Simulation summary

Q: What does r2SCAN+D4 give for Lu₂YC (P6₃mc)?
A: The shear modulus G is 37 GPa and the modulus of elasticity is 93 GPa.

Task: estimate the r2SCAN+rVV10 result for Cd₂ZnTe₂Se (Cmc2₁).
Answer: shear modulus G 17 GPa and modulus of elasticity 45 GPa

Task: estimate the DFT (r2SCAN) result for Th2Rh12As7 (P-3).
Answer: shear modulus G 58 GPa and modulus of elasticity 157 GPa

Q: What does r2SCAN+U give for K2LiCrF6 (Fm-3m)?
A: The shear modulus G is 31 GPa and the modulus of elasticity is 79 GPa.

Task: estimate the DFT-PBEsol result for Sr₃Ge₂As₄ (P1̄).
Answer: shear modulus G 30 GPa and modulus of elasticity 74 GPa

Task: estimate the DFT (r2SCAN) result for FePd3 (I4/mmm).
Answer: shear modulus G 62 GPa and modulus of elasticity 166 GPa

Q: What does DFT (r2SCAN) give for Cs2Na10Pt13Cu10 (C2/m)?
A: The shear modulus G is 25 GPa and the modulus of elasticity is 61 GPa.

Task: estimate the DFT (r2SCAN) result for La2Ga2Sb (R-3m).
Answer: shear modulus G 43 GPa and modulus of elasticity 104 GPa